Simulation summary

wurtzite gallium mononitride, complex formed by Sn incorporated on the Ga sublattice and interstitial H, net spin 0 μB at charge +2 and 1 μB at charge +1, in a metastable form at charge +2 by HSE06 (remark: one charge is never the lowest (negative U); the pair isn't bound at some charges) -> (2+/+) double donor level above the valence band 2.31 eV, (2+/+) double donor level below the conduction band 0.90 eV
indium zinc oxide (amorphous, 2 In per 1 Zn), Zn atom (neighbours O at 1.92, 1.94, 1.96 and 2.09 Å; nearest metal Zn at 2.97 Å; 2.47 Å from the defect) at interstitial H (charge +1; as a hydroxyl; nearest metals Zn at 2.4 Å, Zn at 2.5 Å, Zn at 2.5 Å, In at 2.8 Å and Zn at 2.9 Å) by HSE06 ΔSCF on r²SCAN geometries (remark: not checked against measurements; a learned potential made the glass; without the cell's charged background, about 0.2 eV higher per unit of positive charge) -> Zn 2p BE shift vs. mean Zn BE of the defect-free film 0.25 eV